Q: What does r²SCAN+SOC give for NbWSiC₃ (P3m1, No. 156)?
A: The V/N is 12.4 Å³ per atom.

Q: What does DFT (PBEsol) give for Mg2BeTe3 (Cc)?
A: The S-wave velocity of the polycrystalline material is 2.023 km/s and the Debye temperature from elastic wave velocities is 219.4 K.

Q: What does PET-OMAD-S (machine-learned potential) give for In₂Al₂PN₃ (P3m1, No. 156)?
A: The V/N is 15.3 Å³ per atom.

Q: What does HSE06 hybrid DFT give for In3Sn2PbSb3 (R3)?
A: The density of electronic states g(E) within roughly 0.4 eV on either side of the Fermi level is 0.329 states/eV per atom, the Voigt–Reuss–Hill shear modulus is 18.06 GPa, the Young's modulus (Voigt–Reuss–Hill average) is 46.01 GPa, the maximum zone-centre vibrational frequency of the computational cell is 132.1 1/cm, the InSnSb–InPbSb mixing energy (P3m1 endmembers as reference) is 3.825 meV atom⁻¹ and the ν_H is 0.274.

Q: What does r²SCAN0 give for CsHTe (P2₁/m, No. 11)?
A: The calculated energy band gap is 4.27 eV.

Q: What does DFT-LDA give for CaAl₂Te₄ (I422, No. 97)?
A: The calculated direct band gap is 1.359 eV.

Q: What does mBEEF give for LaYSe₃ (Pnma, No. 62)?
A: The calculated energy band gap is 2.35 eV.

Task: estimate the HSE06 hybrid DFT result for InAlO₃ (P2₁/m, No. 11) (remark: without LO-TO splitting).
Answer: highest phonon wavenumber at q = 0 (without LO–TO splitting) 802 1/cm

Task: estimate the HISS result for KIn₂ (Imma, No. 74).
Answer: calculated energy band gap 0.00 eV

Task: estimate the LC-ωPBE+SOC result for Pb2CdS2Se (Cm).
Answer: calculated energy band gap 4.86 eV

Q: What does DFT-LDA give for InSiTe₃ (P3̄1m, No. 162) (remark: doubtful: the gap is so narrow that the bands may be crossed or inverted)?
A: The calculated energy band gap is 0.11 eV.

Task: estimate the MACE-MPA-0 (machine-learned potential) result for BaCa₂Zn (P4/mmm, No. 123).
Answer: min. optical phonon freq. at Γ (imag. as negative) 47.59 1/cm

Q: What does MACE-MPA-0 (machine-learned potential) give for Cs₂Cu₂Cl₂IBr (Amm2, No. 38)?
A: The Voigt–Reuss–Hill shear modulus is 6.98 GPa, the Young's modulus (Voigt–Reuss–Hill average) is 18.15 GPa, the maximum zone-centre vibrational frequency of the computational cell is 213.5 1/cm, the CsCuClBr–CsCuClI mixing energy (Cmcm endmembers as reference) is 2.765 meV atom⁻¹, the ν_H is 0.300 and the longitudinal wave speed c_L in a polycrystal is 2.429 km/s.

Task: estimate the HSE06 hybrid DFT result for AgTlGeF₆ (P312, No. 149) (ε_biax = -1.5% in the (0001) plane).
Answer: calculated energy band gap 5.01 eV

Measurements on CuPt (hongshiite, R-3m) find a density of 15.63 g/cm³.
Task: estimate the r2SCAN meta-GGA result for CuPt (P4/mmm).
Answer: density ρ 15.94 g/cc, mean NN distance 2.637 angstrom, unit-cell parameter a 2.752 angstrom, c-axis lattice parameter 3.559 angstrom and average distance from the Cu site to its 12 nearest neighbors 2.675 angstrom

Task: estimate the optB88-vdW result for HgSnCl6 (R-3).
Answer: enthalpy of formation -0.94 eV/atom